First-principles data

rock salt Al0.75Sc0.25N with Ti on 12.5% of the cation sites and compensating vacancies on 4.17% of the cation sites, stress-free, one quasi-random Al28Sc12Ti6N48 cell by LDA (remark: the same calculation in r2SCAN+rVV10 missed its lab check) → energy difference from the wurtzite phase, E − E_wurtzite -54.5 meV per formula unit
gaseous IrF2⁻, triplet, anion of: iridium difluoride by ωB97X-D3(BJ) → mode 1 harmonic frequency (4 modes sorted low to high) 176 cm-1, mode 2 harmonic frequency (4 modes sorted low to high) 177 cm-1, mode 3 harmonic frequency (4 modes sorted low to high) 579 cm-1, mode 4 harmonic frequency (4 modes sorted low to high) 590 cm-1
substitutional F at the O site in a-InGaZnO with In:Ga:Zn = 1:3:2, O site, original bond lengths Ga–O 1.84 Å, Zn–O 1.98 Å, Ga–O 2.01 Å, Zn–O 2.16 Å by HSE06 (relaxed in HSE06) (remark: a learned potential made the glass; not checked against measurements; one site in one model) → (+/-) transition level below the conduction band -0.48 eV
amorphous SiO2 film surface with an areal OH density of 4.1/nm², reaction O-H* + AlMe3 → O-AlMe2* + CH4 (AlMe3 = trimethylaluminium) at a full inhibitor layer of acetic acid (bound by AcOH + OH* → C2H3O2* + H2O; 3.4 per nm²), 1.45 nm² slab cell, gas phase at 10 Pa by transition-state theory on optB88-vdW//r2SCAN+rVV10 (remark: not checked against measurements; one patch of a glass that a learned potential made; the slab has a lower form; with estimated vibrations) → Arrhenius E_a of the reaction from the adsorbed state at 250 °C 1.02 eV, log10 of the first-order rate constant for reaction of the adsorbed species, in s⁻¹, at 250 °C 3.3, log k_b (base 10, backward reaction, s⁻¹) at 250 °C -12.8, Arrhenius activation energy for product desorption into the gas phase at 250 °C 0.12 eV, 250 °C desorption rate constant of the gaseous product, as log10(k/s⁻¹) 11.7, log10 of the reaction probability at 250 °C -3.9
GaEt3 adsorbed on bare Ge(100), with buckled dimers (p(2×2)), associative (non-dissociative) adsorption at 0.78 nm⁻² by r2SCAN+rVV10 (remark: at best metastable, as a reacted form is lower in r2SCAN+rVV10) → shortest Ga(adsorbate)-Ge(surface) bond length 2.62 Å, maximum change in Ga–C bond length upon adsorption 0.100 Å, maximum change in C–H bond length upon adsorption 0.015 Å
the gas-phase dissociative ionization e⁻ + Al(allyl) → Al⁺ + allyl + 2 e⁻ by ωB97M-V//ωB97X-D3(BJ) (remark: not checked against measurements) → thermochemical threshold E_th(0 K) 8.41 eV
hydrogen interstitial defect in amorphous In-Sn-Zn oxide of metal composition In:Sn:Zn = 3:1:2, structure 1, 145 atoms per cell by HSE06 + transition-state theory with r2SCAN prefactors (remark: a learned potential made the glass; the activation energy is too high, to judge by measurements) → effective activation energy of defect diffusion, charge state +1, 100 to 400 °C 1.14 eV, log10 of the pre-exponential factor of the diffusion coefficient in cm²/s, q = +1, from 100 to 400 °C -2.3
polar orthorhombic (Pca21) HfO2 with Be on 6.25% of the cation sites and compensating vacancies on 3.12% of the O sites, at zero stress, one Hf30Be2O62 SQS realization, spatially uniform switching, roles of polar and spacer layers exchanged by r2SCAN+rVV10 (remark: this method missed its lab check; another path to the same state is lower; real films switch at far lower fields) → theoretical intrinsic coercivity from the steepest slope of the polarization-reversal path, forward 19.2 MV/cm, theoretical intrinsic coercivity from the steepest slope of the polarization-reversal path, backward 14.8 MV/cm
vapor-phase elimination of atomic I from GaCl2I to give GaCl2 by B2GP-PLYP-D3(BJ)//ωB97X-D3(BJ) (remark: not checked against measurements) → bond dissociation energy D_0 2.95 eV
a-In-Zn-O (cation ratio In:Zn = 2:1), O atom (bonded to 4 In; 3.24 Å from the defect) at an O vacancy holding one H (charge -1; as H on metal; the missing O was bonded to 3 In; nearest metals In at 2.0 Å, In at 2.0 Å, In at 2.2 Å, In at 3.3 Å and In at 3.8 Å) by r²SCAN (remark: not checked against measurements; a learned potential made the glass; the structure isn't a minimum in HSE06; it may ionize in a larger cell; metals trap two of the electrons, and in HSE06 such forms are almost never as stable as charge +1; includes a lasting rearrangement of the glass; without the cell's charged background, about 0.2 eV higher per unit of positive charge; with the core hole its sign may differ) → O 1s binding energy shift without final-state effects, relative to the O average in the defect-free film 0.33 eV, ΔE_B(O 1s, initial state) with respect to the same site in the defect-free cell 0.21 eV
solution-phase reaction HF + Te(GeH3)(GeH2OH) → TeH(GeH3) + GeH2F(OH) (solvent: water), solutes in molecular (undissociated) form, 1 M in pure water, implicit solvation only by DLPNO-CCSD(T)/CBS//B3LYP-D4 plus ωB97M-V/SMD solvation (remark: checked against only a few measurements; the continuum hydrates HF too weakly) → G(products) − G(reactants) at 25 °C -4.3 kJ mol⁻¹
baddeleyite-type hafnium(IV) oxide, magnesium replacing hafnium paired with a missing oxygen atom, charge -1, spin 1/2, on the O site with 3 Hf at a mean 2.08 Å, about C1 symmetry, nucleus: Hf with 6 O at 2.04 to 2.23 Å, 3.39 Å from the atom with the most spin by PBEsol on HSE06 geometries → Voronoi atomic spin population ρ 0.236 electrons
fcc Ir Σ11 (113)[1-10] symmetric tilt grain boundary containing Mg solute, 1 solute atom per 0.86 nm² by r²SCAN (remark: not checked against measurements) → free surface segregation energy E_seg (bulk Ir substitutional reference, as-cleaved solute site, exothermic negative) -0.98 eV
monoclinic As2Se3 [P21/c], F on Se's site, on the 4e site with 2 As neighbours at a mean 2.41 Å by DD-RSH-CAM → nearest-neighbor F-As distance (charge state +1) 1.74 Å, Δr(F) from the lattice site, q = +1 0.69 Å, nearest-neighbor F-As distance (charge state 0) 1.74 Å, Δr(F) from the lattice site, q = 0 0.72 Å, nearest-neighbor F-As distance (charge state -1) 1.75 Å, Δr(F) from the lattice site, q = -1 1.17 Å
thermal atomic layer deposition of rhodium on Rh(111) from rhodium acetylacetonate (Rh(acac)3) and (CH3)3CNH2, doses: 10 Pa for 2 s then 100 Pa for 10 s, with 5 s purges, acac: acetylacetonate by a mean-field microkinetic model on optB88-vdW//rev-vdW-DF2 (worse than guessing on published processes) (remark: this model missed its lab check; the model has no sink for the precursor's carbon, so any that stays limits growth; no growth of Rh, with solid C favoured; that may be false, as this functional puts deposition too far uphill) → net Rh gain per ALD cycle at a substrate temperature of 200 °C 0.00 atoms/nm², net Rh gain per ALD cycle at a substrate temperature of 300 °C 0.00 atoms/nm², net Rh gain per ALD cycle at a substrate temperature of 400 °C 0.00 atoms/nm²
the reaction Cu(Me-amd)* + O* → Cu(CH3NC(CH3)NCH2)* + OH* on Cu(111), Me-amd: N,N'-dimethylacetamidinate by rev-vdW-DF2 → d_TS(C-H), breaking bond 1.46 Å, d_TS(H-O), forming bond 1.15 Å, absolute value of the transition-state imaginary frequency, frozen slab 1143 cm-1, net Bader charge of the adsorbate at the transition state -0.83 e, ZPE difference between transition state and initial state -0.18 eV